Calculated properties

rVV10 predicts that monoclinic TiZr2SSe5 (Cm, monoclinic) (pressurized to 2 GPa) has a calculated band gap of 0.00 eV.
r2SCAN meta-GGA gives monoclinic Hg3MgS2Te2 (Pm, monoclinic) a lattice constant a of 7.189 Å, a lattice constant b of 4.407 Å, a lattice constant c of 7.547 Å, a density of 6.566 g/cm³, a mean distance to the nearest neighbour of 2.581 Å and a β of the conventional cell of 90.27 °.
GGA-PBEsol gives tetragonal Cd3ZnRu2Ti6 (I4mm, tetragonal) a density of states within about 0.4 eV of the Fermi level of 0.880 states/eV per atom, a shear modulus (Hill average) of 52.40 GPa, a Young's modulus (Hill average) of 139.3 GPa, a highest zone-centre vibration of the computed cell of 295.5 cm⁻¹, an energy of mixing from Ti3RuZn2 and Ti3RuCd2 in the P4/mmm structure of 16.68 meV/atom and a Poisson's ratio (Hill average) of 0.329.
OFR2 predicts that NiLi7 (Fm-3m) (on the lattice of NiAg7) has a density of states within about 0.2 eV of the Fermi level of 0.434 states/eV per atom and a largest spin moment on one atom of 0.020 μB.